DFT results

Q: What does r2SCAN meta-GGA give for Ge at the coincidence interface of Ru(0001) with O-terminated α-quartz SiO2(0001) (substituting on the most open Ru site, one solute atom per 0.82 nm², matched at 13:4 surface cells, rotated by 13.9°, SiO2 strained by -0.9% and -0.9%) (remark: not checked against measurements; an idealized interface, with no sites tried inside the SiO2)?
A: The energy change on moving the solute from a substitutional site in bulk Ru to the segregation site is -1.12 eV.

Task: estimate the r2SCAN meta-GGA result for Ni at the Σ13 (31-40)[0001] STGB in hcp Ru (substituting for Ru 0.6 Å from the boundary plane, one solute atom per 0.83 nm²) (remark: this method missed its lab check).
Answer: energy change on moving the solute from a substitutional site in bulk Ru to the segregation site -0.63 eV

Q: What does r2SCAN meta-GGA give for indium at the coincidence interface joining Ru(0001) to bcc Ta(110) (substituting on the most compressed Ru site, one solute atom per 0.76 nm², matched at 6:5 surface cells, rotated by 19.5°, Ta strained by 0.2% and -1.8%) (remark: not checked against measurements; an idealized interface, with no sites tried inside the Ta)?
A: The energy change on moving the solute from a substitutional site in bulk Ru to the segregation site is -0.10 eV.